First-principles data

Task: estimate the r2SCAN+rVV10 result for rock-salt CoO.
Answer: enthalpy of formation -1.11 eV per atom
Experiment gives it a formation enthalpy of -238.9 kJ/mol (cubic, 298 K).

Task: estimate the the study of doping limits (r2SCAN, against HSE06's band edges) result for BaTm$_2$O$_4$ [Pnma, no. 62].
Answer: n-type doping limit below the CBM 0.10 eV and p-type doping limit above the VBM 0.54 eV

Q: What does r2SCAN+rVV10 give for ordered CdSe$_{0.2}$S$_{0.8}$ [Cmc2$_1$, no. 36]?
A: The volumetric mass density is 4.98 g/cc, the signed distance to the hull of all other phases (positive above) is 2 meV atom⁻¹ and the E$_{coh}$ per atom is 2.94 eV per atom.

Q: What does r2SCAN+rVV10 give for RaBe(PO4)F [Cc]?
A: The net magnetization is 0.00 μB/atom.

Task: estimate the r2SCAN+rVV10 result for Cu3InTe4 [P-4m2].
Answer: bulk elastic modulus 58 GPa

Q: What does r2SCAN meta-GGA give for a (11$\bar{2}$1)-oriented surface of ErIrSn [P$\bar{6}$2m, no. 189]?
A: The E$_{surf}$ is 1.28 J/m^2.

Task: estimate the r2SCAN meta-GGA result for a (311)-oriented surface of fcc Th.
Answer: E$_{surf}$ 1.29 J/m^2

Q: What does r2SCAN+rVV10 give for a Mg interstitial (Mg$_\text{i}$) in ordered InAs$_{0.875}$P$_{0.125}$ [F$\bar{4}$3m, no. 216]?
A: The binding energy of a single interstitial Mg atom is -1.53 eV, the voltage for inserting one magnesium atom is -0.77 V, the change in cell volume induced by one extra magnesium atom is 32.5 Å3 and the total magnetic moment of the cell with one extra Mg atom relative to the pristine cell is 0.00 μ_B.